Calculated properties

Crystal	Space group	System	Functional	Remark	Result
ordered CoGe0.25Si0.75	R3	Ge-site Sn (Sn_{Ge}), on 1 of 4 sublattice sites	PBE	-	calculated highest occupied to lowest unoccupied eigenvalue gap 0.000 eV
indium(II) telluride (InTe)	-	thin film exposing the (001) face, ca. 9 Å thick, outermost indium exchanged for cadmium	AM05	-	E_vac − EF 4.46 eV
TiVS2	Pmc21	(010)-oriented surface, 11.6 Å thick film	LDA	doubtful: it includes the strain energy of another functional's geometry	surface energy per unit area 2.13 J/m²
TaC	F-43m	(110) surface, 17.0 Å film	LDA	-	DOS within ~0.2 eV of EF 0.388 states/eV per atom